Simulation summary

Formula, System, Method, Remark, Result
one H trapped in an O vacancy in amorphous In₂O₃, -, HSE06, a learned potential made the glass; not checked against measurements, "std. dev. of ΔE_r per H over sites, vacancy filled from H₂ gas, charge 0 when empty and +1 when filled, Fermi level at the conduction band minimum 0.32 eV; std. dev. of ΔE_r per H over sites, vacancy filled from H₂ gas, charge +2 when empty and +1 when filled, Fermi level at the conduction band minimum 0.35 eV"
solid C8H18Br4Si2 (SMILES CC(C)(C)[Si](Br)(Br)[Si](Br)(Br)C(C)(C)C), "molecular crystal, space group P-1, 1 formula unit per primitive cell", rev-vdW-DF2, this method missed its lab check on differences between like compounds; melting and decomposition are ignored; a very soft mode may overstate the entropy and pressure; this functional's sublimation energies depend on the pseudopotentials, base-10 logarithm of the vapor pressure in Pa at 25 °C -2.5; base-10 logarithm of the vapor pressure in Pa at 75 °C 0.1; base-10 logarithm of the vapor pressure in Pa at 125 °C 2.1; base-10 logarithm of the vapor pressure in Pa at 175 °C 3.6; sublimation temperature T_sub at a vapour pressure of 1 mmHg 399 K
the Σ97 (940)[001] symmetric tilt grain boundary in fcc Al, -, r2SCAN, -, "r_void,max (void center to nearest nucleus) 2.38 Å"
process H₂O + In(OH)₂(AsH₂)(H₂O) → AsH₃ + In(OH)₃(H₂O) in the aqueous phase, "undissociated molecules at 1 mol/L in pure water, no explicit solvent", r2SCAN-D4/SMD//B3LYP-D4, checked against only a few measurements, ΔG_rxn at 25 °C 41.3 kJ/mol